[r2SCAN] Sr-Rh-Au compound Sr4RhAu in P4/mmm, 1:1 superlattice: density of states within about 0.4 eV of the Fermi energy = 0.391 states/eV per atom
[PBEsol] Ti-In compound Ti3In in Pmmn: cell volume per atom = 17.5 Å3/atom
[LDA] ordered LaPd2SbAs0.5P0.5 in P-4m2, 1:1 superlattice: density of states within about 0.4 eV of the Fermi energy = 0.390 states/eV per atom
[PBEsol] ordered Mo0.5W0.5Cr2 in F-43m, 1:1 superlattice: cell volume per atom = 12.7 Å3/atom
[HSE06+D3] ZnPbSeTe, 2D sheet, bilayer, 180° twist, Se on top of Te: lattice parameter along the a axis = 4.261 Å, nearest-neighbor distance averaged over all atoms = 2.682 Å, vertical height h between the lowest and highest atoms = 13.95 Å, vertical separation of the two layer centers = 8.962 Å
[PBEsol] Sr-Ni compound SrNi3 in R-3m: ΔH_f = -0.02 eV atom⁻¹
[GAM] SrBaOTe in P4/nmm, 1:1 superlattice: ΔH_f = -1.89 eV atom⁻¹
[r2SCAN] ordered CsZnAs0.5P0.5 in P-6m2, 1:1 superlattice: v_t (polycrystal) = 2.293 km s⁻¹, elastic-constant Debye temperature T_D = 244.6 K
[r2SCAN] vanadium nickel germanide VNiGe in P-6m2: reflectance R at λ = 589 nm = 47.36 %, 589 nm refractive index = 3.550, 193 nm refractive index = 1.871, optical constant k at λ = 193 nm = 2.161
[HSE06] CsGdSeS in P2/m, 1 + 1 superlattice: max. atomic spin moment m_s = 7.022 μB
[PBEsol] yttrium lutetium bismuth oxide YLuBi2O8 in C2, 1:1 superlattice: bulk modulus = 140 GPa
[SCAN] rhenium aluminum silicide ReAlSi in P4/nmm (remark: doubtful: it includes the strain energy of another functional's geometry): ΔH_f = -0.53 eV atom⁻¹